bare MgO(100), one impact of a neutral 25 eV Ar atom, incident along the normal, aimed at a point 0.1 Å from the middle of the widest gap between the top atoms, on a line that passes 1.40 Å from O at the top and 1.45 Å from Mg at the top, slab at 0 K by r2SCAN molecular dynamics (remark: not checked against measurements; one trajectory, not a mean) → number of substrate bonds left broken 0.00
reconstructed adsorbate-free β-Si3N4(0001), one impact of a neutral 25 eV Ar atom, normally incident, offset 0.1 Å from the centre of the widest interatomic gap at the top, straight-line path 0.24 Å from the N 1.7 Å below the top and 1.54 Å from the Si 1.9 Å below the top, Ts = 0 K by r2SCAN molecular dynamics (remark: not checked against measurements; one trajectory, not a mean) → number of substrate bonds left broken 0.00
H-terminated Si(100)-(2×1) (one H per dimer atom), one impact of a neutral 5 eV H atom, θi = 0°, b = 1.92 Å from Si at −1.2 Å and 0.14 Å from Si at −2.5 Å relative to the top, T_slab = 0 K by r2SCAN molecular dynamics (remark: not checked against measurements; one trajectory, not a mean) → number of substrate bonds left broken 0.00
single free layer of graphene, one impact of a neutral 5 eV Cl atom, at normal incidence, lateral offsets 1.10 Å and 1.11 Å from two C atoms at the top, surface at 0 K by r2SCAN molecular dynamics (remark: not checked against measurements; an atom too slow to escape was removed all the same; one trajectory, not a mean) → number of substrate bonds left broken 0.00